Computed values

tetragonal HfV2WO10 (P4); DFT (r2SCAN); optical transition energy (median) 5.570 eV
LiAg2Cl3 (Cmmm); DD-RSH-CAM; optical transition energy (median) 11.58 eV
monoclinic Mg2Pb2S2TeSe (Pm); HSE06+BSE; optical transition energy (median) 3.650 eV
cubic Zr4Au4AlGa3 (P-43m), +1% strain applied along the [001] axis; DFT (PBEsol); optical transition energy (median) 2.396 eV; E_strain 0.664 meV per atom; σ_uniaxial (tensile > 0) 1.072 GPa
wurtz-stannite Cu2CdSiS4, at 2.5 GPa; DFT (r2SCAN); optical transition energy (median) 5.912 eV
MgPb3Se2Te2 (Cmm2); mBJ; optical transition energy (median) 3.092 eV
monoclinic CsKI2O6 (Pm); mBJ; optical transition energy (median) 9.559 eV
trigonal AlAsSiS (P3m1), +1% equibiaxial strain in (0001); HSE06+BSE; optical transition energy (median) 4.714 eV
Sr4TaNbN2O6 (Amm2); DFT (PBEsol); optical transition energy (median) 5.662 eV
K2Au2TiSe4 (C222); DFT (r2SCAN); optical transition energy (median) 4.227 eV
orthorhombic O (oxygen) (Cmcm); r2SCAN+rVV10; optical transition energy (median) 2.343 eV
wurtzite-stannite copper zinc silicon selenide, at 2 GPa; MS-PBEl; optical transition energy (median) 4.971 eV
monoclinic TiSeS4 (P2/m), -2.4% equibiaxial strain in (100); rev-vdW-DF2; optical transition energy (median) 2.069 eV; E_strain 12.42 meV per atom; average in-plane stress (σ_xx + σ_yy)/2 (tensile > 0) -4.114 GPa
tetragonal YAlO2S (P4mm), -2.4% equibiaxial strain in (001); TASK; optical transition energy (median) 9.824 eV
monoclinic K2AuAgTe2 (C2/m); DFT (r2SCAN); optical transition energy (median) 4.296 eV
monoclinic Mg2Ta2O7 (C2/m), -1% strain applied along the [100] axis; HSE06+BSE; optical transition energy (median) 9.015 eV
molybdenum trioxide-II, -1.5% equibiaxial strain in (001); MS-B86bl; optical transition energy (median) 5.636 eV
monoclinic Mg2LuSbO6 (C2/m); DFT (r2SCAN); optical transition energy (median) 10.02 eV
cubic K2CaPbI6 (Fm-3m); DFT (PBEsol); optical transition energy (median) 5.207 eV
monoclinic In3Al2AsSb4 (C2); DFT (PBEsol); optical transition energy (median) 2.949 eV
trigonal ZrS2O6 (P-3m1); optPBE-vdW; optical transition energy (median) 7.311 eV
Ba2LaAcO4Br2 (Amm2); DFT (PBEsol); optical transition energy (median) 7.702 eV
trigonal SrPbMgH6 (P3m1), +3.6% [0001]/[1-100] shear strain; optB86b-vdW; optical transition energy (median) 4.314 eV
tetragonal Pb4CdSe5 (I4/mmm); DFT (PBEsol); optical transition energy (median) 2.383 eV
MgTe (F-43m); TASK; optical transition energy (median) 7.170 eV
orthorhombic Ca3CdS4 (Pmmm); EV93; optical transition energy (median) 6.276 eV
tetragonal CdHfF6 (P4/mmm); DFT (r2SCAN); optical transition energy (median) 12.24 eV
orthorhombic AgZn2GaO4 (Fmm2); MVS; optical transition energy (median) 7.462 eV
Cd3ZnS4 (R-3m); SCAN+rVV10; optical transition energy (median) 4.971 eV
PbSnMgTe3 (C2); mBJ; optical transition energy (median) 2.536 eV
germanium-III, ε_biax = +3% in the (100) plane, all other strains zero; DFT (LDA); optical transition energy (median) 1.860 eV; E_strain 16.15 meV per atom; average in-plane stress (σ_xx + σ_yy)/2 (tensile > 0) 4.021 GPa
orthorhombic Ga4PAsSb2 (Amm2), at 1 GPa; TM (remark: doubtful: the cell isn't fully relaxed); optical transition energy (median) 3.568 eV